DFT results

1. CuAsSe2 (space group Pna21), (100) surface, 11.4 Å thick film: DFT-r2SCAN (remark: doubtful: the cell's symmetry or starting geometry may have kept it from a lower structure) EA 4.5 eV